crystal; theory; remark; distance to the nearest Ir atom (at the easiest hop's saddle) [Å]; height above the clean surface's outermost atom (at the easiest hop's saddle) [Å]; Bader charge (at the easiest hop's saddle) [e]; magnitude of its Hirshfeld spin moment (at the easiest hop's saddle) [μB]
a single Ag adatom on Ir(111) under 3% of biaxial tension; r²SCAN+rVV10; the program warned about an electronic state; 2.65; 2.20; 0.24; 0.00